First-principles data

CH2 adsorbed on Ru(0001) precovered with 9.8 CO per nm², 1.02 nm² cell | rev-vdW-DF2 | nearest surface Ru distance from adsorbate C 2.04 Å | nearest surface Ru distance from adsorbate H 1.90 Å | length of the longest C-H bond within the adsorbed species 1.19 Å